Hf2Ti2Nb2Mo3 [I4/mmm] by PBE → cell volume per atom 17.9 A^3/atom
RuBaO₄ [No. 9] by r2SCAN → maximum local magnetic moment 0.77 Bohr magnetons, saturation magnetic polarisation J_s 0.00 T, energy gain of the FM state over the most stable alternative spin configuration -19 meV per magnetic atom
Cu₂TiH [No. 129] by r2SCAN → cell volume per atom 10.5 A^3/atom
InCuI₂ [No. 140] by r²SCAN+rVV10 → volumetric mass density 5.96 g/cm^3, signed distance to the hull of all other phases (positive above) 125 meV/atom, cohesive energy per atom 2.74 eV/atom
SnMnCs₂Te₄ [No. 70] by r²SCAN+rVV10 → calculated E_g^dir 1.18 eV
ReTiF₈ [No. 65] by r2SCAN → maximum local magnetic moment 1.34 Bohr magnetons, saturation magnetic polarisation J_s 0.00 T, energy gain of the FM state over the most stable alternative spin configuration -17 meV per magnetic atom
Sn₃In₃U₂ [No. 47] by r2SCAN → volumetric mass density 9.67 g/cm^3, signed distance to the hull of all other phases (positive above) -9 meV/atom, cohesive energy per atom 3.79 eV/atom, electronic DOS g(E_F) 0.57 per eV per atom
ThCr2Si2-type BaCo2As2 [I4/mmm] by PBE → maximum local magnetic moment 0.47 Bohr magnetons, saturation magnetic polarisation J_s 0.11 T, magnitude of the spin polarization at the Fermi level 27 %, energy gain of the FM state over the most stable alternative spin configuration 1 meV per magnetic atom
Al3O3(BO3) [P-1] by HSE06 → calculated E_g^dir 7.09 eV, volumetric mass density 3.48 g/cm^3, signed distance to the hull of all other phases (positive above) 100 meV/atom
Sn₂InRbTe₆ [No. 1] by r²SCAN+rVV10 → volumetric mass density 5.16 g/cm^3, signed distance to the hull of all other phases (positive above) 28 meV/atom, cohesive energy per atom 2.99 eV/atom
HSi₃O₅F [No. 6] by PBE → calculated E_g^dir 6.33 eV
KTlMg2F6 [Fm-3m] by HSE06 → calculated E_g^dir 6.43 eV, volumetric mass density 5.03 g/cm^3, signed distance to the hull of all other phases (positive above) 11 meV/atom